Simulation summary

ErMoO4 (I41/amd)
functional: r²SCAN+SOC
remark: doubtful
net magnetization: 0.32 μB/atom

high-pressure orthorhombic iron tetraphosphide
functional: PBEsol+DMFT
largest screened d-shell local moment in the paramagnetic phase: 0.042 μB
maximum instantaneous local moment of a d shell: 1.496 μB

Sc2STe2 (R-3m)
functional: r²SCAN+rVV10
unit cell dimension a: 3.927 Å
cell length c: 29.40 Å
volumetric mass density: 4.787 g/cm^3
average nearest-neighbor distance: 2.786 Å

Sn2GePb (P-6m2)
functional: mBEEF
remark: doubtful: it includes the strain energy of another functional's geometry
formation energy: 0.11 eV per atom